Computed values

elementary step AlH3Cl* → AlH3* + Cl* on the Al/Cu-terminated θ-CuAl2(101) surface by rev-vdW-DF2 => Al-Cl bond length in the transition state (breaking bond) 3.05 angstrom, rigid-slab imaginary frequency at the first-order saddle point, given as a positive number 59 cm⁻¹, net QTAIM charge on the adsorbate in the transition state -0.89 e, zero-point energy correction to the forward activation energy -0.01 eV